When a sheet of F8 Hf1 Sn2 in C2/m, No. 12 (1L nanosheet) is calculated with WC (remark: doubtful), the orientationally averaged effective hole mass (harmonic average) is 1.775 m0.